Computed values

Cu2WS2Se2 in Fmm2, +1.6% uniaxial strain along [010], other dimensions held / PBE+D3(BJ) / ΔE vs. the undeformed cell: 1.242 meV per atom / longitudinal stress in uniaxial tension (+) or compression (−): 1.266 GPa
EuNi7In6 in Ibam, #72 / PBE+U / net magnetization: 0.51 Bohr magnetons per atom